Computed values

crystal; space group; functional; ΔE_f [eV atom⁻¹]
NbInF3; Pm-3m, #221; DFT-PBEsol; -1.66
SrRhCuGe2; I-4m2, #119; DFT-r2SCAN; -0.55